Computed values

compound & system & method & remark & result \\
\hline
Zn_2 cluster on the clean ZrN(100) surface & lowest heaped or upright form & r²SCAN+rVV10 & the program warned about an electronic state; the heaped form may be barely stable, or a saddle & shortest Zn-Zn distance within the cluster 2.66 Å; shortest distance to a surface Zr atom 2.87 Å; net Bader charge on the cluster -0.19 e; net Hirshfeld spin moment on the cluster 0.0 μB; adhesion energy against the free cluster frozen in this shape (positive if bound) 0.73 eV \\
a 5-atom Zn cluster on β-Si3N4(10-10) with 4.5 NH2 and 4.5 NH per nm² & lowest flat-lying form & r²SCAN+rVV10 & the flat form isn't level & shortest Zn-Zn distance within the cluster 2.63 Å; shortest distance to a surface H atom 2.66 Å; net Bader charge on the cluster 0.09 e; net Hirshfeld spin moment on the cluster 0.0 μB; adhesion energy against the free cluster frozen in this shape (positive if bound) 1.25 eV \\
Zn_5 cluster on the clean InP(110) surface & lowest heaped or upright form & r²SCAN+rVV10 & - & shortest Zn-Zn distance within the cluster 2.41 Å; shortest distance to a surface P atom 2.32 Å; net Bader charge on the cluster 0.71 e; net Hirshfeld spin moment on the cluster 0.0 μB; adhesion energy against the free cluster frozen in this shape (positive if bound) 4.97 eV \\
Zn3/Rh(111) & lowest flat-lying form & DFT (PBEsol) & - & shortest Zn-Zn distance within the cluster 2.67 Å; shortest distance to a surface Rh atom 2.52 Å; net Bader charge on the cluster 0.77 e; net Hirshfeld spin moment on the cluster 0.0 μB; adhesion energy against the free cluster frozen in this shape (positive if bound) 5.74 eV \\